At the r²SCAN level, InGaSb2 in Cm shows a mean density of states in a window of roughly ±0.4 eV centred on EF of 0.350 states/eV per atom. At the GGA-PBEsol level, W2CoPtP2 in Pmn2_1 shows a mean density of states in a window of roughly ±0.4 eV centred on EF of 0.604 states/eV per atom. According to r²SCAN, HfZrCrN3 in P3m1 has a mean density of states in a window of roughly ±0.4 eV centred on EF of 0.265 states/eV per atom and a maximum spin magnetic moment on a single atom of 2.118 μB. According to GGA-PBE, a neutral vacant Ge site (Va_Ge) in WGeSi in I4mm (27 atoms per supercell) has a mean density of states in a window of roughly ±0.4 eV centred on EF of 0.333 states/eV per atom. According to BLYP, an Al substitutional on Ga (Al_Ga) (site 1 of 3) in Lu2CoGa8 in P4/mmm (x_Al = 12.5%) has a mean density of states in a window of roughly ±0.4 eV centred on EF of 0.378 states/eV per atom. According to GGA-PBEsol, Hf3Mo2WC3N3 in P31m has a mean density of states in a window of roughly ±0.4 eV centred on EF of 0.362 states/eV per atom and an enthalpy of mixing ΔH_mix from the P3m1 end members HfMoCN and HfWCN of -1.314 meV atom⁻¹. At the GGA-PBEsol level, Li2CuSn in F-43m shows a mean density of states in a window of roughly ±0.4 eV centred on EF of 0.256 states/eV per atom. At the revTPSS level, a S substitutional on Se (S_Se) in Ni2TlSe2 in I4/mmm (1/10 substitution) shows a mean density of states in a window of roughly ±0.4 eV centred on EF of 0.973 states/eV per atom. At the AM05 level, Pd2SiGe in Pmc2_1 shows a mean density of states in a window of roughly ±0.4 eV centred on EF of 0.265 states/eV per atom. At the r²SCAN level, MnFeSb in P-62m shows a mean density of states in a window of roughly ±0.4 eV centred on EF of 0.708 states/eV per atom, a spin polarization ratio near the Fermi energy of -31.07 % and a maximum spin magnetic moment on a single atom of 3.683 μB. According to r²SCAN, a B substitutional on C (B_C) in VNbCN in R3m (1/7 substitution) has a mean density of states in a window of roughly ±0.4 eV centred on EF of 0.444 states/eV per atom. According to GGA-PBE, a neutral Cr vacancy in TiCrC2 in R-3m (28-atom cell) has a mean density of states in a window of roughly ±0.4 eV centred on EF of 0.485 states/eV per atom. According to MS2, a Bi substitutional on Si (Bi_Si) in CoNi3Si8 in Pm-3m (1/16 substitution) has a mean density of states in a window of roughly ±0.4 eV centred on EF of 0.264 states/eV per atom. At the AM05 level, ZrTi3Si4 in Cmc21 shows a mean density of states in a window of roughly ±0.4 eV centred on EF of 0.410 states/eV per atom. According to GGA-PBE, Sb substituting for Ta in TaMoS2Te2 in P-6m2 (1 in 4) has a mean density of states in a window of roughly ±0.4 eV centred on EF of 0.336 states/eV per atom. According to LDA, neutral antisite Ge on the C sublattice (Ge_C) in Si2CGe in R3m (28 atoms per supercell) (remark: doubtful) has a mean density of states in a window of roughly ±0.4 eV centred on EF of 0.253 states/eV per atom. According to SCAN, Sr2Co2O5 in P4/mmm (remark: doubtful) has a mean density of states in a window of roughly ±0.4 eV centred on EF of 0.348 states/eV per atom and a spin polarization ratio near the Fermi energy of -75.65 %. At the r²SCAN level, a neutral vacant O site (Va_O) (site 2 of 4) in WGe2SiO8 in Cmm2 (24 atoms per supercell) shows a mean density of states in a window of roughly ±0.4 eV centred on EF of 0.124 states/eV per atom. According to SCAN, Si3C2 in R-3m has a mean density of states in a window of roughly ±0.4 eV centred on EF of 0.120 states/eV per atom. According to AM05, Hf2TiNb3N6 in P3m1 has a mean density of states in a window of roughly ±0.4 eV centred on EF of 0.321 states/eV per atom. According to GGA-PBE, a neutral vacant Hf site (Va_Hf) in Hf2CO in R-3m (28 atoms per supercell) has a mean density of states in a window of roughly ±0.4 eV centred on EF of 0.243 states/eV per atom. According to r²SCAN, ScV4N5 in P4/mmm has a mean density of states in a window of roughly ±0.4 eV centred on EF of 0.503 states/eV per atom. At the GGA-PBE level, a Cd substitutional on Al (Cd_Al) in theta-Al2Cu (1/16 substitution) shows a mean density of states in a window of roughly ±0.4 eV centred on EF of 0.362 states/eV per atom. At the GGA-PBEsol level, neutral antisite S on the Co sublattice (S_Co) in shandite Co3Sn2S2 (28 atoms per supercell) shows a mean density of states in a window of roughly ±0.4 eV centred on EF of 0.551 states/eV per atom, a spin polarization ratio near the Fermi energy of 10.33 %, a total spin magnetic moment of the cell of 3.368 μB and a maximum spin magnetic moment on a single atom of 0.422 μB. According to LDA, a Cl substitutional on Se (Cl_Se) in PdTeSe in P3m1 (1/9 substitution) has a mean density of states in a window of roughly ±0.4 eV centred on EF of 0.426 states/eV per atom. According to GGA-PBE, Sr2RuPbO6 in C2/m has a mean density of states in a window of roughly ±0.4 eV centred on EF of 0.257 states/eV per atom, a spin polarization ratio near the Fermi energy of -35.14 % and an enthalpy of mixing ΔH_mix from the Cmcm end members SrRuO3 and SrPbO3 of 20.82 meV atom⁻¹. At the GGA-PBE level, LaLuRh6B4 in P6/mmm shows a mean density of states in a window of roughly ±0.4 eV centred on EF of 0.386 states/eV per atom, a G_VRH of 105.4 GPa, a Hill-averaged Young's modulus of 270.0 GPa, a C11 of 373.5 GPa, a C12 of 118.3 GPa and a C13 of 140.4 GPa. According to GGA-PBEsol, W3GeSi5 in Cm has a mean density of states in a window of roughly ±0.4 eV centred on EF of 0.156 states/eV per atom. According to GGA-PBEsol, TaW2Mo2C5 in P3m1 has a mean density of states in a window of roughly ±0.4 eV centred on EF of 0.294 states/eV per atom. At the GGA-PBEsol level, a Zn substitutional on Cu (Zn_Cu) in NaCu2 in Fd-3m (1/16 substitution) shows a mean density of states in a window of roughly ±0.4 eV centred on EF of 0.288 states/eV per atom. At the GGA-PBEsol level, a neutral vacant Nb site (Va_Nb) in a sheet of NbSe2 (36 atoms per supercell) shows a mean density of states in a window of roughly ±0.4 eV centred on EF of 0.486 states/eV per atom. According to GGA-PBEsol, L12 Fe3Pt in Pm-3m has a mean density of states in a window of roughly ±0.4 eV centred on EF of 1.190 states/eV per atom, a spin polarization ratio near the Fermi energy of -30.58 % and a maximum spin magnetic moment on a single atom of 2.564 μB. When it is measured, the ordered moment is 2.7 μB (Cu3Au type, for Fe, 4.2 K, atomically ordered).